Relaxed structures from a DFT study of Si on Al's site at the As core of the 30° Shockley partial in AlAs (F-43m)

They can include metastable forms and reference structures, such as a clean host or a free molecule. Learned potentials proposed many of the starting structures, and made any amorphous part.

The defect in the dipole's cell (Al287As288Si, charge -1), relaxed in r2SCAN:
576
Lattice="21.4726 -19.6914 0.9582 20.3661 19.6914 -0.876 0 0 16.0645" pbc="T T T"
As 12.518 9.412 -0.382
Al 14.854 10.225 -0.258
Al 28.779 10.261 -0.31
As 17.217 6.136 -0.21
As 24.194 6.139 -0.178
Al 19.542 6.951 -0.176
Al 26.505 6.959 -0.233
As 19.524 9.412 -0.189
As 26.476 9.42 -0.233
Al 21.846 10.233 -0.182
As 14.884 12.69 -0.231
Al 17.217 13.508 -0.154
Al 24.179 13.519 -0.172
Al 24.261 3.68 -0.124
As 21.86 12.694 -0.146
As 17.283 15.967 -0.063
As 24.243 15.979 -0.108
Al 15.108 0.409 0.04
Al 19.617 16.804 -0.038
As 12.805 -0.415 0.124
Al 26.912 -2.864 0.218
Al 12.961 -2.856 0.251
As 10.635 -3.658 0.439
As 31.696 -3.601 0.367
Al 10.695 -6.147 0.459
Al 31.676 -6.087 0.47
As 8.402 -6.981 0.605
Al 6.195 -2.862 0.74
Al 34.051 -2.822 0.826
As 6.343 -0.414 0.88
Al 4.045 0.423 0.951
As 41.261 -0.424 1.075
Al 38.969 0.411 1.135
As 34.211 -0.378 1.227
As 4.256 2.88 1.203
Al 6.616 3.671 1.267
As 6.663 6.14 1.362
Al 34.546 3.749 1.477
As 34.589 6.199 1.513
Al 9.009 6.927 1.543
As 32.238 3.022 1.633
Al 11.352 10.26 1.604
As 11.409 2.795 1.667
As 13.702 6.122 1.705
Al 29.958 7.017 1.655
As 29.941 9.465 1.676
Al 13.736 3.652 1.783
Al 27.726 3.686 1.824
As 20.712 6.134 1.838
As 27.667 6.149 1.768
Al 16.033 6.944 1.785
Al 23.029 6.951 1.83
As 16.026 9.408 1.762
As 23.001 9.41 1.822
Al 18.355 10.227 1.817
Al 25.315 10.229 1.786
As 25.313 12.685 1.825
As 30.082 -0.432 1.914
As 18.459 2.86 1.883
As 25.424 2.86 1.889
Al 20.776 3.676 1.896
As 18.377 12.689 1.854
Al 20.702 13.514 1.871
Al 23.094 16.815 1.931
As 16.303 -0.417 2.048
As 23.261 -0.422 2.03
Al 18.602 0.405 2.022
Al 25.565 0.403 1.998
As 20.767 15.974 1.954
Al 11.601 0.361 2.148
As 18.758 -16.817 2.21
Al 21.076 -15.987 2.173
As 21.146 -13.526 2.248
Al 21.143 -6.148 2.246
As 21.083 -3.692 2.173
Al 16.41 -2.87 2.184
Al 23.4 -2.876 2.177
Al 16.531 -12.689 2.307
Al 23.471 -12.706 2.256
As 16.536 -10.234 2.33
As 23.495 -10.245 2.281
Al 18.849 -9.42 2.284
Al 25.825 -9.435 2.322
As 18.827 -6.964 2.263
As 25.817 -6.973 2.292
Al 14.177 -6.151 2.332
As 14.102 -3.699 2.265
As 28.102 -3.692 2.267
Al 30.425 -2.834 2.303
Al 32.212 0.669 2.3
Al 11.888 -9.416 2.439
Al 28.146 -6.151 2.362
As 30.501 -10.282 2.461
As 11.865 -6.957 2.451
As 32.845 -6.949 2.509
Al 7.255 -6.18 2.64
Al 9.542 -2.83 2.603
Al 35.189 -6.162 2.725
As 7.274 -3.738 2.719
As 35.245 -3.7 2.814
Al 37.6 -2.888 2.911
As 2.872 -0.411 2.949
Al 7.491 0.419 2.937
Al 0.572 0.417 3.016
As 37.813 -0.433 3.119
As 9.646 -0.518 3.232
Al 35.514 0.371 3.218
As 7.772 2.864 3.294
As 35.665 2.854 3.445
Al 33.431 7.012 3.532
Al 10.158 3.581 3.602
As 10.177 6.073 3.585
As 12.517 9.411 3.636
Al 31.145 3.828 3.673
As 31.104 6.262 3.66
Al 12.506 6.931 3.688
Al 28.781 10.245 3.705
As 14.957 2.847 3.821
As 28.89 2.86 3.821
As 17.217 6.134 3.806
As 24.194 6.135 3.835
Al 19.541 6.949 3.84
Al 26.504 6.958 3.781
As 19.52 9.408 3.827
As 26.474 9.413 3.782
Al 14.851 10.229 3.759
Al 21.841 10.228 3.834
As 14.876 12.697 3.787
Al 24.166 13.514 3.847
As 21.95 2.856 3.912
Al 17.275 3.676 3.874
Al 24.257 3.676 3.889
As 21.85 12.687 3.872
Al 17.21 13.51 3.864
As 24.208 15.973 3.928
As 19.791 -0.418 4.033
As 26.694 -0.423 4.039
Al 22.091 0.4 4.022
Al 28.996 0.381 3.959
As 17.271 15.971 3.959
Al 19.605 16.806 3.976
As 12.9 -0.438 4.146
Al 15.174 0.396 4.07
As 22.227 -16.812 4.171
Al 17.601 -15.996 4.232
Al 24.562 -15.987 4.178
As 17.595 -3.694 4.191
As 24.579 -3.699 4.207
Al 19.904 -2.873 4.165
Al 26.901 -2.871 4.242
As 17.671 -13.53 4.3
As 24.633 -13.525 4.262
Al 19.987 -12.707 4.263
Al 26.971 -12.718 4.324
As 20.005 -10.245 4.289
As 27.001 -10.248 4.343
Al 15.374 -9.422 4.345
Al 22.327 -9.427 4.285
As 15.349 -6.969 4.327
As 22.311 -6.968 4.262
Al 24.636 -6.157 4.286
Al 17.659 -6.148 4.267
Al 12.979 -2.885 4.304
As 13.062 -10.233 4.423
Al 29.337 -9.43 4.446
As 29.35 -6.951 4.394
As 31.71 -3.592 4.378
Al 10.73 -6.207 4.513
Al 31.68 -6.082 4.483
As 10.71 -3.776 4.537
As 8.411 -7.002 4.621
Al 6.152 -2.87 4.75
Al 34.087 -2.853 4.828
As 6.274 -0.408 4.91
Al 32.279 0.668 4.888
Al 3.999 0.427 4.994
As 41.227 -0.42 5.087
Al 38.926 0.411 5.162
As 4.24 2.884 5.231
As 34.415 -0.445 5.26
Al 6.596 3.689 5.293
As 6.656 6.152 5.39
Al 34.567 3.757 5.473
As 34.593 6.206 5.521
Al 9.005 6.93 5.559
Al 11.35 10.262 5.619
As 11.39 2.763 5.674
As 32.28 3 5.652
As 13.694 6.104 5.719
Al 29.951 7.015 5.688
As 29.941 9.456 5.7
Al 13.729 3.63 5.792
Al 27.716 3.685 5.814
As 27.661 6.145 5.782
Al 16.026 6.935 5.799
Al 23.03 6.947 5.844
As 16.02 9.4 5.776
As 22.997 9.404 5.838
Al 18.349 10.22 5.832
Al 25.311 10.218 5.801
As 25.302 12.671 5.839
As 18.472 2.861 5.896
As 25.415 2.858 5.901
Al 20.785 3.677 5.912
As 20.714 6.134 5.853
As 18.369 12.681 5.868
Al 20.692 13.507 5.887
As 30.276 -0.365 5.958
Al 18.654 0.409 6.039
Al 25.533 0.4 6.027
As 20.741 15.967 5.972
Al 23.058 16.811 5.951
As 16.377 -0.427 6.062
As 23.238 -0.426 6.053
Al 11.611 0.324 6.119
As 18.746 -16.817 6.226
Al 21.066 -15.987 6.188
As 21.074 -3.693 6.189
Al 16.452 -2.881 6.207
Al 23.392 -2.88 6.194
As 21.142 -13.525 6.263
Al 16.534 -12.685 6.32
Al 23.468 -12.703 6.271
As 16.534 -10.231 6.346
As 23.496 -10.241 6.296
Al 18.848 -9.419 6.299
Al 25.827 -9.429 6.341
As 18.823 -6.963 6.279
As 25.824 -6.964 6.309
Al 21.139 -6.149 6.262
As 14.162 -3.726 6.287
As 28.126 -3.67 6.28
Al 30.455 -2.796 6.315
Al 14.198 -6.176 6.351
Al 28.155 -6.136 6.377
As 30.5 -10.28 6.479
Al 11.907 -9.477 6.461
As 11.91 -7.046 6.471
As 32.842 -6.948 6.526
Al 7.244 -6.207 6.643
Al 9.564 -3.022 6.615
As 7.245 -3.765 6.726
Al 35.185 -6.161 6.751
As 35.232 -3.698 6.855
Al 37.585 -2.88 6.936
As 2.816 -0.416 6.967
Al 0.537 0.422 7.026
Al 7.346 0.419 6.981
As 9.534 -0.619 7.22
As 37.762 -0.419 7.167
Al 35.464 0.436 7.3
As 7.774 2.846 7.309
As 35.66 2.897 7.472
Al 10.17 3.579 7.616
As 10.175 6.069 7.598
Al 33.434 6.987 7.557
As 12.515 9.41 7.65
Al 31.122 3.756 7.666
As 31.114 6.206 7.668
Al 12.507 6.93 7.7
Al 28.775 10.239 7.72
As 14.967 2.849 7.829
As 28.854 2.881 7.829
As 17.219 6.136 7.82
Al 26.503 6.947 7.8
As 19.518 9.408 7.843
As 26.471 9.403 7.798
Al 14.851 10.223 7.774
Al 21.839 10.225 7.85
As 14.879 12.688 7.802
Al 29.028 0.431 7.912
As 21.954 2.856 7.933
Al 17.285 3.678 7.883
Al 24.262 3.676 7.909
As 24.192 6.133 7.854
Al 19.543 6.949 7.855
As 21.842 12.684 7.888
Al 17.211 13.505 7.879
Al 24.157 13.506 7.858
As 24.184 15.963 7.94
As 26.726 -0.414 8.029
Al 15.22 0.402 8.043
As 17.273 15.965 7.971
Al 19.603 16.803 7.998
As 12.967 -0.461 8.073
As 19.796 -0.419 8.071
Al 22.092 0.4 8.055
As 22.215 -16.808 8.188
Al 24.548 -15.979 8.198
As 17.605 -3.698 8.228
As 24.584 -3.693 8.221
Al 19.912 -2.874 8.192
Al 17.605 -15.986 8.254
As 17.67 -13.522 8.318
As 24.626 -13.519 8.281
Al 19.986 -12.702 8.28
As 20.005 -10.241 8.305
Al 22.327 -9.424 8.301
As 22.312 -6.964 8.277
Al 17.664 -6.153 8.292
Al 24.638 -6.152 8.302
Al 13.014 -2.914 8.297
Al 26.909 -2.865 8.25
Al 26.966 -12.718 8.351
As 26.999 -10.249 8.364
Al 15.374 -9.432 8.369
As 15.356 -6.979 8.358
As 29.346 -6.954 8.411
As 31.697 -3.599 8.399
As 13.065 -10.257 8.463
Al 29.335 -9.432 8.464
Al 10.751 -6.302 8.5
Al 31.676 -6.085 8.502
As 10.779 -3.893 8.526
As 8.408 -7.011 8.629
Al 6.121 -2.885 8.748
Al 34.052 -2.821 8.857
As 6.159 -0.421 8.937
Al 3.913 0.44 9.011
As 41.235 -0.425 9.106
Al 38.95 0.412 9.166
As 4.232 2.887 9.246
As 34.215 -0.376 9.259
Al 6.605 3.663 9.319
As 6.657 6.132 9.41
Al 34.546 3.748 9.513
As 34.588 6.198 9.554
Al 9.005 6.921 9.577
Al 11.349 10.258 9.635
As 11.444 2.807 9.683
As 32.238 3.021 9.667
As 13.71 6.131 9.732
Al 29.958 7.004 9.689
As 29.944 9.449 9.707
As 9.593 -0.613 9.803
Al 13.765 3.668 9.803
As 27.665 6.142 9.802
Al 16.04 6.949 9.815
As 16.027 9.411 9.794
Al 25.314 10.222 9.813
As 25.31 12.678 9.848
As 30.083 -0.431 9.948
As 18.466 2.861 9.914
As 25.423 2.858 9.923
Al 20.78 3.677 9.928
Al 27.726 3.681 9.858
As 20.713 6.134 9.87
Al 23.029 6.95 9.861
As 22.999 9.407 9.853
Al 18.354 10.227 9.85
As 18.371 12.688 9.888
Al 20.694 13.51 9.907
Al 11.801 0.382 10.033
Al 25.565 0.401 10.036
As 20.746 15.969 9.996
Al 23.066 16.809 9.975
As 16.342 -0.422 10.086
As 23.261 -0.422 10.073
Al 18.631 0.407 10.062
As 18.749 -16.815 10.243
Al 21.064 -15.982 10.207
As 21.085 -3.692 10.212
Al 16.442 -2.876 10.231
Al 23.401 -2.877 10.212
As 21.14 -13.522 10.281
Al 16.53 -12.69 10.343
Al 23.464 -12.702 10.29
As 23.492 -10.241 10.314
Al 18.849 -9.421 10.319
As 18.828 -6.964 10.302
As 25.815 -6.971 10.326
Al 21.144 -6.149 10.281
As 14.143 -3.719 10.322
As 28.101 -3.691 10.299
Al 30.424 -2.833 10.335
Al 32.215 0.668 10.333
As 16.535 -10.235 10.37
Al 25.823 -9.433 10.36
Al 14.196 -6.172 10.373
Al 28.144 -6.15 10.395
As 30.499 -10.287 10.494
Al 11.906 -9.471 10.493
As 11.903 -7.03 10.513
As 32.843 -6.951 10.542
Al 9.57 -2.993 10.46
Al 7.251 -6.195 10.647
As 7.262 -3.746 10.713
Al 35.187 -6.163 10.758
As 35.243 -3.701 10.848
Al 37.596 -2.889 10.947
Al 7.511 0.369 10.865
As 2.789 -0.419 11
Al 0.514 0.423 11.06
As 37.812 -0.434 11.159
Al 35.513 0.369 11.255
As 7.827 2.802 11.313
As 35.663 2.852 11.481
Al 10.198 3.575 11.634
As 10.185 6.066 11.613
Al 33.433 7.007 11.582
Al 31.145 3.827 11.708
As 31.105 6.262 11.697
Al 12.512 6.933 11.718
As 12.518 9.412 11.667
Al 28.782 10.236 11.73
As 14.959 2.856 11.849
As 17.22 6.137 11.838
Al 26.504 6.958 11.814
As 26.474 9.415 11.812
Al 14.852 10.23 11.792
As 14.875 12.697 11.821
As 21.948 2.858 11.948
As 28.891 2.861 11.856
Al 17.282 3.678 11.903
Al 24.256 3.677 11.923
As 24.194 6.136 11.869
Al 19.544 6.951 11.872
As 19.524 9.411 11.86
Al 21.845 10.231 11.866
As 21.857 12.691 11.903
Al 17.21 13.51 11.9
Al 24.174 13.517 11.869
Al 28.997 0.381 11.994
As 17.268 15.97 11.997
As 24.234 15.976 11.956
Al 19.601 16.806 12.019
As 12.871 -0.432 12.117
As 19.782 -0.416 12.089
As 26.695 -0.422 12.075
Al 15.158 0.405 12.063
Al 22.086 0.402 12.066
As 22.214 -16.808 12.206
Al 24.549 -15.979 12.217
As 17.605 -3.691 12.245
As 24.58 -3.697 12.242
Al 19.912 -2.871 12.208
Al 17.597 -15.996 12.268
As 17.67 -13.53 12.336
As 24.626 -13.518 12.298
Al 19.985 -12.706 12.298
As 20.005 -10.245 12.324
Al 22.326 -9.427 12.32
As 22.312 -6.967 12.297
Al 24.637 -6.155 12.321
Al 17.664 -6.147 12.311
Al 12.987 -2.876 12.322
Al 26.902 -2.87 12.275
Al 26.969 -12.724 12.369
As 27.001 -10.253 12.379
Al 15.377 -9.422 12.388
As 15.354 -6.968 12.379
As 29.349 -6.954 12.426
As 31.709 -3.593 12.411
As 13.067 -10.238 12.492
Al 29.336 -9.433 12.479
Al 10.724 -6.23 12.52
Al 31.679 -6.084 12.516
As 10.682 -3.767 12.535
As 8.408 -7.007 12.633
Al 6.172 -2.842 12.739
Al 34.086 -2.855 12.862
As 6.273 -0.388 12.882
Al 32.281 0.667 12.923
Al 3.99 0.432 12.982
As 41.218 -0.421 13.146
Al 38.92 0.41 13.208
As 34.416 -0.447 13.296
As 4.253 2.882 13.251
Al 6.63 3.637 13.322
As 6.668 6.115 13.416
Al 34.568 3.754 13.511
As 34.596 6.203 13.565
Al 9.009 6.919 13.59
As 11.414 2.774 13.714
As 32.28 2.999 13.687
Al 29.953 7.024 13.722
As 29.94 9.47 13.734
Al 11.35 10.259 13.651
Al 13.739 3.648 13.826
Al 27.717 3.69 13.847
As 13.701 6.117 13.75
As 27.663 6.152 13.815
Al 16.033 6.942 13.831
As 16.026 9.406 13.808
Al 25.324 10.237 13.832
As 9.484 -0.665 13.915
As 18.462 2.863 13.933
As 25.416 2.861 13.935
Al 20.78 3.678 13.946
As 20.716 6.137 13.887
Al 23.033 6.955 13.877
As 23.008 9.416 13.87
Al 18.355 10.225 13.865
As 18.379 12.686 13.901
As 25.326 12.701 13.865
Al 20.703 13.513 13.92
As 30.278 -0.365 13.991
As 20.765 15.973 14.003
Al 23.088 16.817 13.979
As 16.294 -0.41 14.109
As 23.238 -0.424 14.09
Al 11.671 0.332 14.117
Al 18.601 0.408 14.078
Al 25.533 0.403 14.061
Al 21.063 -15.986 14.225
As 21.079 -3.692 14.229
Al 16.435 -2.864 14.241
Al 23.395 -2.878 14.23
As 18.743 -16.818 14.261
As 21.141 -13.525 14.298
Al 23.466 -12.703 14.308
As 23.496 -10.241 14.33
Al 18.851 -9.419 14.336
As 18.827 -6.963 14.318
As 25.825 -6.963 14.341
Al 21.143 -6.148 14.298
As 14.134 -3.696 14.327
As 28.127 -3.671 14.312
Al 30.455 -2.797 14.348
Al 16.536 -12.686 14.358
As 16.538 -10.232 14.385
Al 25.827 -9.428 14.373
Al 14.187 -6.152 14.387
Al 28.156 -6.136 14.41
As 30.501 -10.288 14.509
Al 11.894 -9.432 14.507
As 11.88 -6.978 14.526
Si 9.561 -2.902 14.496
As 32.841 -6.951 14.559
Al 7.28 -6.197 14.663
As 7.329 -3.722 14.716
Al 35.184 -6.162 14.784
As 35.231 -3.699 14.889
Al 7.523 0.358 14.937
Al 37.583 -2.881 14.972
As 2.87 -0.412 14.998
Al 0.575 0.419 15.065
As 37.762 -0.422 15.211
Al 35.464 0.433 15.338
As 7.818 2.805 15.34
As 35.663 2.892 15.507
As 10.182 6.072 15.63
Al 33.43 7.003 15.589
Al 10.185 3.583 15.658
Al 31.122 3.762 15.698
As 31.114 6.214 15.701
Al 12.511 6.932 15.736
Al 29.03 0.434 15.943
As 14.949 2.858 15.87
As 28.856 2.885 15.86
Al 17.274 3.677 15.922
As 21.951 2.859 15.965
As 19.773 -0.417 16.096
As 26.73 -0.413 16.06
Al 22.077 0.402 16.083
As 22.228 -16.81 16.216
Al 24.563 -15.986 16.224
Al 19.902 -2.872 16.223
Al 17.607 -15.988 16.289
As 24.633 -13.524 16.31
Al 19.989 -12.704 16.315
As 20.009 -10.243 16.339
Al 22.33 -9.425 16.335
As 22.316 -6.966 16.311
Al 24.641 -6.152 16.334
Al 17.657 -6.146 16.322
As 17.592 -3.691 16.255
As 24.588 -3.692 16.254
As 17.674 -13.525 16.352
Al 26.973 -12.724 16.37
As 27.001 -10.253 16.389
Al 15.371 -9.421 16.399
As 15.346 -6.966 16.388
As 29.347 -6.956 16.442
As 13.059 -10.235 16.494
Al 29.336 -9.434 16.493
